Compound; Space group; System; Functional; Remark; Result
Si(100)-(2×1) with coadsorbed NH2 and H (one pair per dimer, all NH2 along one edge of the dimer row); -; "band of the Si-N stretch of NH bonded to Mo and Si (mixed with the Mo-N stretch of NH bonded to Mo and Si; the lower in wavenumber of 2 such; one mode per cell) at the reacting site after the step N-H* + MoO2Cl2 → N-MoO2Cl* + HCl, slab model with a cell area of 1.2 nm²"; DFT-PBEsol; the product may have lower forms; harmonic wavenumber 579 cm-1
F-transfer step from adsorbed BHF to the Ir(100) surface, BHF* → BH* + F*; -; -; harmonic transition-state theory on RPBE//rev-vdW-DF2; -; "log10 of the forward rate constant in s⁻¹ (200 °C) 2.8; log10 of the forward rate constant in s⁻¹ (300 °C) 4.4; log10 of the forward rate constant in s⁻¹ (400 °C) 5.5; log10 of the backward rate constant in s⁻¹ (300 °C, per site at unit coverages) 5.4"
hydroxylated monoclinic HfO2(-111), with 2.3 terminal OH and 2.3 bridging OH per nm²; -; "band of the Hf-O stretch of OH bonded to two Hf (the lower in wavenumber of 2 such; one mode per cell) at the reacting site after the step O-H* + HfBr4 → O-HfBr3* + HBr, 1.3 nm² cell"; DFT-PBEsol; the product may have lower forms; mean length of the stretching bonds 2.141 Å
wurtzite GaN; P63mc; Cd on Ga's site next to Fe on Ga's site, charge 0, spin 2, about C1 symmetry, nucleus: Ga with 4 N at 1.93 to 1.96 Å, 3.23 Å from the atom with the most spin; r²SCAN on HSE06 geometries; "the isotropic part lacks core polarization; in a test radical the isotropic part was over 25% off the all-electron value"; "isotropic ⁶⁹Ga hyperfine coupling a 22.8 MHz; axial ⁶⁹Ga hyperfine coupling b (A∥ = a + 2b) 2.11 MHz"
otherwise clean AlN(10-10); -; "reaction H2O(g) + Cl* → OH* + HCl(g) (exchange with a surface group; the molecule's H atom bonds to the surface group's Cl atom, and the rest of the molecule stays on the surface) at a surface Al atom, a neighbouring N bears H, 1.23 nm² cell"; r²SCAN+rVV10; the saddle may be that of another motion; "zero-point correction to the activation barrier (from the adsorbed state) -0.02 eV; zero-point correction to the transition-state energy (relative to the separated reactants) -0.02 eV"
hexagonal 2H-MoS2 (P63/mmc) with S sites 1.56% occupied by N (5.8×10²⁰ dopants/cm³); -; bulk layered compound, periodic impurities in the neutral charge state, lattice vectors from r2SCAN+rVV10 before doping, SOC off; TASK on r²SCAN+rVV10 geometries; "not checked against measurements; the mass is rough, as the band is strongly mixed"; band velocity relative to the undoped band's (corrected for the array's band folding, at the Fermi surface) 0.84
HCOOH adsorbed on Ru(0001) precovered with 1.9 chd per nm²; -; 1.59 nm² cell, chd: 1,3-cyclohexadiene; rev-vdW-DF2; -; "shortest bond from adsorbate O to surface Ru 2.19 Å; longest O-C bond length within the adsorbate 1.31 Å; C-H bond length within the adsorbate 1.10 Å; O-H bond length within the adsorbate 1.04 Å"
first intermediate of Zr–O bond scission in Zr(OH)3-OZr(OH)3 (ZrO2 cluster model) by H3PO4 in water; -; "1 further explicit water, etchant at 1 mol/L, a path on which the metal first binds the new group; at this point: with the bond whole and a new group other than water on the metal"; B3LYP-D4/C-PCM; -; Zr-O distance (bond to the leaving group) 2.021 Å